Simulation summary

| compound | symmetry | case | method | remark | result |
|---|---|---|---|---|---|
| Li-Ga compound Li3Ga2 | R-3m, rhombohedral | - | DFT-r2SCAN | - | average DOS within approximately ±0.4 eV of the Fermi level 0.169 states/eV per atom |
| Nb2CP | P63/mmc | neutral P vacancy, 32-atom cell | DFT-PBEsol | - | average DOS within approximately ±0.4 eV of the Fermi level 0.374 states/eV per atom |
| Sn3GeSe8 | C2/m, monoclinic | neutral Sn vacancy (site 1 of 2), 24 atoms per supercell | PBE+D3(BJ) | - | average DOS within approximately ±0.4 eV of the Fermi level 0.260 states/eV per atom |
| Pd-Li compound Pd3Li | Pm-3m, cubic | - | revPBE | - | average DOS within approximately ±0.4 eV of the Fermi level 0.849 states/eV per atom |
| B2 BeCo | - | - | DFT-PBEsol | - | average DOS within approximately ±0.4 eV of the Fermi level 0.974 states/eV per atom; DOS spin polarization near EF -39.13 %; largest single-site spin moment (m_max) 0.405 μB |
| Au-In compound AuIn4 | I4/mmm, tetragonal | neutral Au vacancy, 25 atoms per supercell | DFT-PBEsol | - | average DOS within approximately ±0.4 eV of the Fermi level 0.409 states/eV per atom |
| Pd3Pt2NiGe3 (palladium platinum nickel germanide) | Pm, monoclinic | - | DFT-r2SCAN | - | average DOS within approximately ±0.4 eV of the Fermi level 0.254 states/eV per atom |
| Co3S4 (cobalt sulfide) | I41/amd, tetragonal | Ga incorporated on the Co sublattice (4-fold site), 1 out of 12 | DFT-PBE | - | average DOS within approximately ±0.4 eV of the Fermi level 0.592 states/eV per atom; DOS spin polarization near EF -9.91 %; total magnetization of the cell 1.465 μB; largest single-site spin moment (m_max) 0.730 μB |
| FeAl2O4 (iron aluminum oxide) | I41/amd, tetragonal | - | DFT-PBEsol | doubtful | average DOS within approximately ±0.4 eV of the Fermi level 0.395 states/eV per atom |
| Ti4C3 (titanium carbide) | R-3m, rhombohedral | - | DFT-PBE | - | average DOS within approximately ±0.4 eV of the Fermi level 0.619 states/eV per atom |
| rutile RuO2 | - | N incorporated on the O sublattice, 1 out of 16 | r2SCAN+rVV10 | doubtful: the average over energy may be far from the value at the Fermi level itself, and can even change the other way | average DOS within approximately ±0.4 eV of the Fermi level 0.577 states/eV per atom |
| In2NAs | P3m1 | - | DFT-PBEsol | - | average DOS within approximately ±0.4 eV of the Fermi level 0.185 states/eV per atom |
| ScAuSi (scandium gold silicide) | P-6m2, hexagonal | - | TPSS | doubtful: the average over energy may be far from the value at the Fermi level itself, and can even change the other way | average DOS within approximately ±0.4 eV of the Fermi level 0.422 states/eV per atom |
| HfTaS2Se2 | Pm | - | DFT-PBE | - | average DOS within approximately ±0.4 eV of the Fermi level 0.344 states/eV per atom |
| A15 Mo3Os | Pm-3n | neutral O interstitial, 32-atom cell | r2SCAN+D3(BJ)-ATM | - | average DOS within approximately ±0.4 eV of the Fermi level 0.842 states/eV per atom |
| NbW3S4Se4 | Pm, monoclinic | neutral Se antisite on the W site (next to 2 S and 4 Se), 24 atoms per supercell | PBE+rVV10L | - | average DOS within approximately ±0.4 eV of the Fermi level 0.400 states/eV per atom |
| Ti-Mo-Co-Al compound TiMoCoAl5 | P4/mmm, tetragonal | - | DFT-PBEsol | - | average DOS within approximately ±0.4 eV of the Fermi level 0.745 states/eV per atom |
| InAuSb2 (indium gold antimonide) | R3m, rhombohedral | - | DFT (LDA) | - | average DOS within approximately ±0.4 eV of the Fermi level 0.648 states/eV per atom |
| Sn2Ge3Si3 | P3m1, trigonal | Al incorporated on the Si sublattice (site 3 of 3), 8.33% Al substitution | DFT-PBE | - | average DOS within approximately ±0.4 eV of the Fermi level 0.102 states/eV per atom |
| HfMoN2 (hafnium molybdenum nitride) | P-6m2, hexagonal | vanadium incorporated on the Mo sublattice, 25% V substitution | DFT-PBEsol | - | average DOS within approximately ±0.4 eV of the Fermi level 0.543 states/eV per atom |
| SnP (tin phosphide) | P-3m1, trigonal | - | rev-vdW-DF2 | - | average DOS within approximately ±0.4 eV of the Fermi level 0.217 states/eV per atom |
| W2Mo3N5 (tungsten molybdenum nitride) | P-6m2, hexagonal | Hf incorporated on the W sublattice, 25% Hf substitution | TPSS | - | average DOS within approximately ±0.4 eV of the Fermi level 0.507 states/eV per atom |
| Ti-Au compound TiAu4 | C2/m, monoclinic | Nb incorporated on the Ti sublattice, 1 out of 6 | DFT-PBE | doubtful | average DOS within approximately ±0.4 eV of the Fermi level 0.578 states/eV per atom |
| Hf3TiN4 (hafnium titanium nitride) | Cmmm, orthorhombic | W incorporated on the Hf sublattice (site 1 of 2), 16.7% W substitution | DFT-PBEsol | - | average DOS within approximately ±0.4 eV of the Fermi level 0.344 states/eV per atom |